DFT results

- PdSn7W8O32 in C2, (110) surface: r²SCAN surface energy γ 0.41 J m-2
- NbZrN$_{3}$ (100) surface in Pnma: r²SCAN surface energy γ 1.17 J m-2
- Ni$_{4}$CaB (10-11) surface in P6/mmm, no spin: PBEsol surface energy γ 1.99 J m-2
- CuRh$_{3}$La$_{2}$ (11-20) surface in R-3m: r²SCAN surface energy γ 1.33 J m-2
- HfTe$_{5}$ (hafnium pentatelluride) in Cmcm, (041) face: vdW-DF3-opt2 surface energy γ 0.22 J m-2
- gamma-pentaniobium trisilicide (10-11) surface: PBEsol surface energy γ 2.53 J m-2
- In$_{6}$Ni$_{4}$Y (310) surface in I-42m, no spin: r²SCAN surface energy γ 1.28 J m-2
- ordered BeGeAs$_{0.5}$P$_{1.5}$ (11-1) surface in C2: r2SCAN+rVV10 surface energy γ 1.21 J m-2